First-principles data

tetragonal intermetallic IrCoNi2Al4 (#107) by PET-OMat-S (machine-learned potential) => lowest optical phonon at the zone centre (negative if imaginary) 127.6 cm⁻¹
Ti3SnC (P4/mbm) by PBEsol => volume 14.8 Å³ per atom